- BaFeS2O8 (C2/m, #12): PBEsol+U+V PBEsol+U+V d-orbital weight at the VBM 9 %, mean linear-response U 8.13 eV, metal–ligand Hubbard ⟨V⟩ (LR) 1.33 eV
- BaRaOSe (P4/nmm, #129): r²SCAN density 6.16 g/cm^3, E_compound − E_competing phases 28 meV/atom, atomization energy per atom 4.69 eV/atom
- SnIn2BaS6 (C2/m, #12): PBE magnetic moment 0.00 Bohr magnetons per atom
- Mg3Li3Ge2Si (P-62m, #189): PBE magnetic moment 0.00 Bohr magnetons per atom
- CaSrP2Se6 (Pc, #7): HSEsol ΔH_f -1.07 eV/atom
- MoFe4Li4O10 (C2/m, #12): r2SCAN+U ΔH_f -1.91 eV/atom
- CrLiRbO4 (P31c, #159): PBE magnetic moment 0.00 Bohr magnetons per atom
- VTa2C2 (R-3m, #166): PBE ΔH_f -0.54 eV/atom